First-principles data

- Fe4As3PSe4 (P1), P1 order with 40% unlike pairs: r²SCAN formation energy -0.22 eV atom⁻¹
- tetragonal Sc-Pd-Al compound Sc₅PdAl₄ (P4/mmm, No. 123): vdW-DF2 average volume per atom 19.7 Å3/atom
- post-perovskite Fe₂O₃ (Cmcm, No. 63), (001)-plane biaxial strain: -0.8%: PBEsol+DMFT maximum PM-phase persistent d-shell moment 4.735 μ_B, max. instantaneous d moment 4.759 μ_B
- tetragonal potassium lithium zinc telluride (KLiZnTe₂) (I4̄m2, No. 119): GGA-PBEsol electron effective mass m* 0.16 m_0